Experiment gives NiSi (Pnma) a formation enthalpy of -89.9 kJ/mol (298 K). ε-FeSi-type NiSi was studied in vdW-DF-C09, where its formation energy equals -0.46 eV atom⁻¹.